Computed values

trigonal AlLiO2 (P3m1, no. 156) / GGA-PBEsol / calculated minimum direct band gap 1.845 eV
rock-salt SSr / HSE06 / calculated minimum direct band gap 4.019 eV; vs measured: smallest direct gap 4.83 eV (NaCl type, single crystal, 2 K, direct gap at X point)
tetragonal CdTe2Zn (P-4m2, no. 115) / HSE06@PBE / calculated minimum direct band gap 1.692 eV
CsBa2PI2 (P-6m2), +2.25% shear strain between [0001] and [11-20] / B3LYP / calculated minimum direct band gap 2.389 eV